{"compound": "gas-phase reaction Mo(MeCp)(CO)2(NO) + Si(NH2)4 → Mo(NHSi(NH2)3)(CO)2(NO) + MeCpH", "system": "second reactant: a molecular model of an amino group; surface modeled: silicon nitride; MeCpH: 1-methylcyclopentadiene", "method": "ωB97M-V//ωB97X-D3(BJ) (ωB97X-V for some structures)", "remark": "another of the model's groups binds in the highest saddle, which may lie too low", "Eckart tunneling factor at the highest transition state (100 °C)": 1, "Eckart tunneling factor at the highest transition state (200 °C)": 1, "Eckart tunneling factor at the highest transition state (300 °C)": 1, "Eckart tunneling factor at the highest transition state (400 °C)": 1}
{"compound": "protolytic elimination of HF from Rh(OH)2F4 + H2O to form Rh(OH)3F3 in the gas phase", "method": "ωB97M-V//ωB97X-D3(BJ)", "Eckart tunneling factor at the highest transition state (100 °C)": 1, "Eckart tunneling factor at the highest transition state (200 °C)": 1, "Eckart tunneling factor at the highest transition state (300 °C)": 1, "Eckart tunneling factor at the highest transition state (400 °C)": 1}
{"compound": "the gas-phase abstraction Ta((CH3)3CN)(N(CH3)2)3 + CH3 → Ta(CH3C(CH2)(CH3)N)(N(CH3)2)3 + CH4", "method": "ωB97M-V//ωB97X-D3(BJ)", "Eckart tunneling factor at the highest transition state (100 °C)": 14, "Eckart tunneling factor at the highest transition state (200 °C)": 4.6, "Eckart tunneling factor at the highest transition state (300 °C)": 2.7, "Eckart tunneling factor at the highest transition state (400 °C)": 2}
{"compound": "oxidative addition of GeH4 to Rh(C2H4)2(acac) in the gas phase, giving RhH(C2H4)2(GeH3)(acac)", "system": "acac: acetylacetonate", "method": "ωB97M-V//ωB97X-D3(BJ)", "Eckart tunneling factor at the highest transition state (100 °C)": 1, "Eckart tunneling factor at the highest transition state (200 °C)": 1, "Eckart tunneling factor at the highest transition state (300 °C)": 1, "Eckart tunneling factor at the highest transition state (400 °C)": 1}
{"compound": "protolytic elimination of CH4 from B(CH3)2(OH) + H2O to form B(CH3)(OH)2 in the gas phase", "method": "ωB97M-V//ωB97X-D3(BJ)", "Eckart tunneling factor at the highest transition state (100 °C)": 5, "Eckart tunneling factor at the highest transition state (200 °C)": 2.4, "Eckart tunneling factor at the highest transition state (300 °C)": 1.8, "Eckart tunneling factor at the highest transition state (400 °C)": 1.5}
{"compound": "Al(CH3)2Cl + (CH3)3CNH2 → Al((CH3)3CNH)(CH3)Cl + CH4 (protonolysis, gas phase)", "method": "ωB97M-V//ωB97X-D3(BJ)", "Eckart tunneling factor at the highest transition state (100 °C)": 3.3, "Eckart tunneling factor at the highest transition state (200 °C)": 2.1, "Eckart tunneling factor at the highest transition state (300 °C)": 1.7, "Eckart tunneling factor at the highest transition state (400 °C)": 1.5}
{"compound": "homogeneous gas reaction in which Ti(C2H5)Cl3 and Zn(C2H5)2 swap ligands to yield Ti(C2H5)2Cl2 and Zn(C2H5)Cl", "method": "ωB97M-V//ωB97X-D3(BJ)", "Eckart tunneling factor at the highest transition state (100 °C)": 1, "Eckart tunneling factor at the highest transition state (200 °C)": 1, "Eckart tunneling factor at the highest transition state (300 °C)": 1, "Eckart tunneling factor at the highest transition state (400 °C)": 1}
{"compound": "the gas-phase ligand exchange SnCl4 + BBr3 → SnBrCl3 + BBr2Cl", "method": "ωB97M-V//ωB97X-D3(BJ)", "Eckart tunneling factor at the highest transition state (100 °C)": 1, "Eckart tunneling factor at the highest transition state (200 °C)": 1, "Eckart tunneling factor at the highest transition state (300 °C)": 1, "Eckart tunneling factor at the highest transition state (400 °C)": 1}
{"compound": "the gas-phase protolysis Pt(CH3)2(cod) + HN(CH3)2 → Pt(N(CH3)2)(CH3)(cod) + CH4", "system": "cod: 1,5-cyclooctadiene", "method": "ωB97M-V//ωB97X-D3(BJ)", "Eckart tunneling factor at the highest transition state (100 °C)": 10, "Eckart tunneling factor at the highest transition state (200 °C)": 3.3, "Eckart tunneling factor at the highest transition state (300 °C)": 2.1, "Eckart tunneling factor at the highest transition state (400 °C)": 1.7}
{"compound": "Al(CH3)2Cl + (CH3)2NNH2 → Al(CH3N(CH3)NH)(CH3)Cl + CH4 (protonolysis, gas phase)", "method": "ωB97M-V//ωB97X-D3(BJ)", "Eckart tunneling factor at the highest transition state (100 °C)": 2.9, "Eckart tunneling factor at the highest transition state (200 °C)": 2, "Eckart tunneling factor at the highest transition state (300 °C)": 1.6, "Eckart tunneling factor at the highest transition state (400 °C)": 1.4}
{"compound": "the gas-phase protolysis WCl6 + H2O2 → W(OOH)Cl5 + HCl", "method": "ωB97M-V//ωB97X-D3(BJ) (ωB97X-V for some structures)", "Eckart tunneling factor at the highest transition state (100 °C)": 1.4, "Eckart tunneling factor at the highest transition state (200 °C)": 1.2, "Eckart tunneling factor at the highest transition state (300 °C)": 1.1, "Eckart tunneling factor at the highest transition state (400 °C)": 1.1}
{"compound": "the gas-phase ligand exchange Mo(N(CH3)2)4 + Si2H6 → MoH(N(CH3)2)3 + CH3N(CH3)SiH2SiH3", "method": "ωB97M-V//ωB97X-D3(BJ)", "Eckart tunneling factor at the highest transition state (100 °C, singlet path)": 1, "Eckart tunneling factor at the highest transition state (200 °C, singlet path)": 1, "Eckart tunneling factor at the highest transition state (300 °C, singlet path)": 1, "Eckart tunneling factor at the highest transition state (400 °C, singlet path)": 1}
{"compound": "vapor-phase conversion of Ti(CH3)Cl3 and OH into Ti(CH2)Cl3 and H2O by an abstraction mechanism", "method": "ωB97M-V//ωB97X-D3(BJ)", "Eckart tunneling factor at the highest transition state (100 °C)": 1.8, "Eckart tunneling factor at the highest transition state (200 °C)": 1.4, "Eckart tunneling factor at the highest transition state (300 °C)": 1.3, "Eckart tunneling factor at the highest transition state (400 °C)": 1.2}
{"compound": "protolytic elimination of HF from SiH2F2 + H2 to form SiH3F in the gas phase", "method": "ωB97M-V//ωB97X-D3(BJ)", "Eckart tunneling factor at the highest transition state (100 °C)": 2.1, "Eckart tunneling factor at the highest transition state (200 °C)": 1.6, "Eckart tunneling factor at the highest transition state (300 °C)": 1.4, "Eckart tunneling factor at the highest transition state (400 °C)": 1.2}
{"compound": "gas-phase reaction Mo((CH3)3CN)2(N(CH3)2)2 + SiH3OH → Mo((CH3)3CNH)((CH3)3CN)(N(CH3)2)2(OSiH3)", "system": "second reactant: a molecular model of a lone silanol, in its smallest model; surface modeled: silica", "method": "ωB97M-V//ωB97X-D3(BJ)", "Eckart tunneling factor at the highest transition state (100 °C)": 2.4, "Eckart tunneling factor at the highest transition state (200 °C)": 1.7, "Eckart tunneling factor at the highest transition state (300 °C)": 1.5, "Eckart tunneling factor at the highest transition state (400 °C)": 1.3}
{"compound": "the gas-phase ligand exchange Ir(acac)(CO)2 + AlH(CH3)2 → IrH(CO)2 + Al(acac)(CH3)2", "system": "acac: acetylacetonate", "method": "ωB97M-V//ωB97X-D3(BJ)", "Eckart tunneling factor at the highest transition state (100 °C)": 1, "Eckart tunneling factor at the highest transition state (200 °C)": 1, "Eckart tunneling factor at the highest transition state (300 °C)": 1, "Eckart tunneling factor at the highest transition state (400 °C)": 1}
{"compound": "gas-phase abstraction Cu(P(CH3)3)(acac) + O → Cu(CH3C(O)CHC(CH2)O)(P(CH3)3) + OH", "system": "acac: acetylacetonate", "method": "ωB97M-V//ωB97X-D3(BJ)", "Eckart tunneling factor at the highest transition state (100 °C)": 1, "Eckart tunneling factor at the highest transition state (200 °C)": 1, "Eckart tunneling factor at the highest transition state (300 °C)": 1, "Eckart tunneling factor at the highest transition state (400 °C)": 1}
{"compound": "homogeneous gas reaction in which MoBr4 and SiH(CH3)3 swap ligands to yield MoHBr3 and SiBr(CH3)3", "method": "ωB97M-V//ωB97X-D3(BJ)", "Eckart tunneling factor at the highest transition state (100 °C)": 1, "Eckart tunneling factor at the highest transition state (200 °C)": 1, "Eckart tunneling factor at the highest transition state (300 °C)": 1, "Eckart tunneling factor at the highest transition state (400 °C)": 1}
{"compound": "the gas-phase abstraction Cu(P(CH3)3)(acac) + Cl → Cu(P(CH2)(CH3)2)(acac) + HCl", "system": "acac: acetylacetonate", "method": "ωB97M-V//ωB97X-D3(BJ)", "Eckart tunneling factor at the highest transition state (100 °C)": 1, "Eckart tunneling factor at the highest transition state (200 °C)": 1, "Eckart tunneling factor at the highest transition state (300 °C)": 1, "Eckart tunneling factor at the highest transition state (400 °C)": 1}